Simulation summary

crystal, symmetry, system, theory, remark, result
TiN(111)/Hf0.5Zr0.5O2 (orthorhombic)/TiN(111) + 5.6 O/nm², -, added Al atom (bonded to 3 O at 1.93 to 2.14 Å and 3 N at 2.00 to 2.04 Å; in the electrode's outer plane that the polarization points towards) at Al on Ti's site (in the electrode's outer plane that the polarization points towards) in a stack, PBEsol ΔSCF on r2SCAN geometries, atoms' shifts narrowly missed their lab check; one small model of the interface; the oxide has a head-to-head domain wall; the oxide's binding energies are probably too high, "aluminum 2p photoelectron binding energy E_b below the Fermi level, calibrated to one experimental reference line 75.28 eV"
aqueous-phase scission of the silicon–oxygen bond in Si(OSiH3)2(OH)-OSiH3 (a molecular model for SiO2) by NH3, -, "3 extra explicit H2O, [etchant] = 1 M, associative pathway", PBE0-D3(BJ)/SMD//B3LYP-D4, this method missed its lab check, free energy of adduct intermediate IM3 with respect to the isolated reactants at 25 °C 100.3 kJ mol⁻¹; Gibbs free energy of the fourth intermediate (adduct) relative to the separated reactants at 25 °C 100.8 kJ mol⁻¹; Gibbs free energy of the fourth transition state (Si-O bond cleavage) relative to the separated reactants at 25 °C 101.5 kJ mol⁻¹; free energy of the product complex with respect to the isolated reactants at 25 °C 54.1 kJ mol⁻¹
bare C54-TiSi2(001), -, "full inhibitor layer of butanal (bound by butanal → C4H7O* + H*), 1.57 nm² cell, 3.8 molecules per nm²", r2SCAN+rVV10, the slab has a lower form, work function Φ 3.72 eV
surface reaction CHCNC_ads → CHC_ads + CN_ads at the Al/Ir-terminated (110) surface of IrAl, -, -, harmonic transition-state theory on optB88-vdW//rev-vdW-DF2, the same calculation in rev-vdW-DF2 missed its lab check on barriers, "log10 of the forward rate constant in s⁻¹ at 200 °C 11.1; log10 of the forward rate constant in s⁻¹ at 300 °C 11.5; log10 of the forward rate constant in s⁻¹ at 400 °C 11.9; log₁₀(k_−1/s⁻¹), reverse step, per site with θ = 1 for each reacting adsorbate, T = 300 °C 6.8"
"2H-WS2:Nb (P63/mmc, [Nb] = 7.7×10²⁰ cm⁻³, 4.17% of W sites)", -, "non-SOC calculation, bulk layered phase, ordered array of charge-neutral dopants, undoped lattice constants from r2SCAN+rVV10", LAK on r2SCAN+rVV10 geometries, not checked against measurements, E_V − E_F 0.413 eV; distance of the Fermi level below the bottom of the conduction band 1.554 eV
gas-phase reaction AlCpMe2 → AlCpMe + Me, -, -, ωB97M-V//PBE0-D3(BJ), not checked against measurements, "reaction enthalpy for bond cleavage at 298 K 333.2 kJ mol⁻¹; ΔG (298 K, 1 bar) 289 kJ mol⁻¹; ΔG (500 K, 1 bar) 257 kJ mol⁻¹; ΔG (700 K, 1 bar) 225 kJ mol⁻¹"
reaction Ru(CH3C(O)CHC(CH2)O)(acac)(CO)2* → Ru(acac)(CO)2* + CH3C(O)CHC(CH2)O* on Ru(0001) precovered with 15.7 Si per nm², -, "1.59 nm² cell, acac: acetylacetonate", rev-vdW-DF2, this method puts whole depositions too far uphill; an adsorbed state may be short-lived; the search may have missed a lower arrangement of the layer, ΔE_r (each adsorbed species calculated separately) -1.95 eV
one Mo atom on a substrate-free 1T-TiS2 single layer with an isolated S vacancy in the upper atomic plane of S, -, at its most stable site, r2SCAN+rVV10, -, height above the mid-plane of the sheet 1.17 Å; Bader partial charge of molybdenum 0.94 e; site-projected moment of Mo (Hirshfeld scheme) 0.00 Bohr magnetons; N↑ − N↓ 2 Bohr magnetons; d_min(Mo–S) 2.31 Å; d_min(Mo–Ti) 2.54 Å
gaseous RuBr2, -, -, ωB97M-V//PBE0-D3(BJ), spin-orbit coupling is treated only roughly, energy of the broken-symmetry triplet relative to the quintet 78.5 kJ/mol
unpassivated MgO(100) surface, -, "etch step Br2(g) → Br (on 1 Mg) + Br (on 1 O) (Br2 breaking its Br-Br bond), 1.41 nm² surface cell", HSE06-D3(BJ)//r2SCAN+rVV10, not checked against measurements, activation energy from the adsorbed state 0.98 eV; barrier height relative to the separated reactants 0.07 eV; overall E_a (max. rise from any state to a later state) 0.98 eV
Cu4Zr3Si6, #139, r²SCAN geometry, PBEsol + Boltzmann transport with a constant relaxation time, the same calculation in r2SCAN missed its lab check on Hall coefficients for a constant mean free path; so anisotropic that a polycrystal's value can lie far from the mean, ordinary low-field Hall coefficient R_H for B ∥ a at 295 K (negative for electrons) 2.83 ×10⁻¹⁰ m³/C; low-field ordinary Hall coefficient R_H at 295 K for B ∥ c 1.79 ×10⁻¹⁰ m³/C; direction-averaged ordinary low-field Hall coefficient R_H at 295 K (negative for electrons) 2.48 ×10⁻¹⁰ m³/C
"amorphous multicomponent oxide with In, Ga and Zn cations in a mole ratio of 3:1:2", -, "O atom (bonded to 3 In and 1 Zn at 1.92 to 2.23 Å), sample 1, generated by quenching, no defect introduced", r2SCAN with semicore states, "such values missed their lab check; a learned potential made the glass; the sign means little, as η is near 1", ¹⁷O quadrupolar coupling constant C_Q 1.42 MHz